Calculated properties

Formula	Symmetry	Theory	Result
TaNbC2	P-6m2	PET-OMAD-S (machine-learned potential)	elastic constant C44 123.1 GPa; Poisson's ratio (Hill average) 0.274; longitudinal speed of sound in a polycrystal 6.736 km/s; transverse speed of sound in a polycrystal 3.760 km/s; elastic Debye temperature 561.8 K
magnesium germanium nitride	P3m1	DFT-PBEsol	lowest optical phonon at the zone centre (negative if imaginary) 154.2 cm⁻¹